Simulation summary

Task: estimate the r2SCAN+U result for Ti3Ba3O8 (space group P-1).
Answer: total magnetic moment per atom 0.0 μ_B/atom

Q: What does HSE give for Ga3AlO6 (space group Cm)?
A: The total magnetic moment per atom is 0.0 μ_B/atom.

Task: estimate the r2SCAN+rVV10 result for SnTl2Se5 (space group I4/mcm).
Answer: total magnetic moment per atom 0.0 μ_B/atom

Q: What does HSE give for Mg3GaN (space group Pm-3m)?
A: The total magnetic moment per atom is 0.0 μ_B/atom.

Q: What does r²SCAN give for Fe7Ge (space group I4/mmm)?
A: The total magnetic moment per atom is 2.3 μ_B/atom.

Q: What does r2SCAN-L give for C49 TiSi2 (space group Cmcm)?
A: The total magnetic moment per atom is 0.0 μ_B/atom.

Q: What does HSE give for Nb2TaO7F (space group Cmmm)?
A: The total magnetic moment per atom is 0.0 μ_B/atom.

Q: What does r2SCAN+rVV10 give for γ-InSe?
A: The total magnetic moment per atom is 0.0 μ_B/atom.

Q: What does HSEsol give for Zn8TiSi7Sb16 (space group I-4)?
A: The total magnetic moment per atom is 0.0 μ_B/atom.

Task: estimate the r²SCAN result for BiCo2O6 (space group P42/mnm).
Answer: total magnetic moment per atom 0.3 μ_B/atom

Task: estimate the r²SCAN result for AlPt3Fe2 (space group Cmmm).
Answer: total magnetic moment per atom 0.0 μ_B/atom

Task: estimate the r²SCAN result for HfLi2N2 (space group P-3m1).
Answer: total magnetic moment per atom 0.0 μ_B/atom

Task: estimate the r²SCAN result for NiCaC (space group P42/mmc).
Answer: total magnetic moment per atom 0.0 μ_B/atom

Task: estimate the HSE result for Zn2SrP2 (space group P-3m1).
Answer: total magnetic moment per atom 0.0 μ_B/atom

Task: estimate the r²SCAN result for PbHf3N (space group Pm-3m).
Answer: total magnetic moment per atom 0.0 μ_B/atom

Task: estimate the r²SCAN result for GaZn5Ni6 (space group P2/m).
Answer: total magnetic moment per atom 0.0 μ_B/atom

Task: estimate the r²SCAN result for Ca3Bi4 (space group Cmcm).
Answer: total magnetic moment per atom 0.0 μ_B/atom

Task: estimate the r²SCAN result for CrAl6Lu17O36 (space group P1) (remark: the magnetic order is undecided).
Answer: total magnetic moment per atom 0.1 μ_B/atom

Q: What does r²SCAN give for FeTaO4 (space group I41md)?
A: The total magnetic moment per atom is 0.0 μ_B/atom.

Q: What does r²SCAN give for Ag2CuMg (space group I4/mmm)?
A: The total magnetic moment per atom is 0.0 μ_B/atom.

Task: estimate the r²SCAN result for ordered Ta1.5Nb0.5Co (space group Fmm2).
Answer: total magnetic moment per atom 0.0 μ_B/atom

Task: estimate the rev-vdW-DF2 result for ZrTe5 (space group Cmcm).
Answer: total magnetic moment per atom 0.0 μ_B/atom

Q: What does r²SCAN give for Ga2Ir2Ca3 (space group Pbcm)?
A: The total magnetic moment per atom is 0.0 μ_B/atom.

Q: What does r²SCAN give for Ta2Nb5Ir (space group I4/mmm)?
A: The total magnetic moment per atom is 0.0 μ_B/atom.

Task: estimate the r²SCAN result for ZrPd2Ge (space group P63/mmc).
Answer: total magnetic moment per atom 0.0 μ_B/atom

Q: What does r²SCAN give for Cu2Y (space group Imma)?
A: The total magnetic moment per atom is 0.0 μ_B/atom.

Q: What does r²SCAN give for Sr2AlO4 (space group I4/mmm)?
A: The total magnetic moment per atom is 0.1 μ_B/atom.

Task: estimate the GGA-PBEsol result for MoN (space group P63/mmc).
Answer: total magnetic moment per atom 0.0 μ_B/atom

Q: What does r²SCAN give for GaNi2Ho6 (space group Immm) (remark: 4f moments left out)?
A: The total magnetic moment per atom is 0.0 μ_B/atom.

Q: What does r²SCAN give for rock salt NiO?
A: The total magnetic moment per atom is 0.0 μ_B/atom.

Q: What does r2SCAN+rVV10 give for GaCd3AgS5 (space group P1)?
A: The total magnetic moment per atom is 0.0 μ_B/atom.

Q: What does r²SCAN give for PbSi7N10 (space group Pc)?
A: The total magnetic moment per atom is 0.0 μ_B/atom.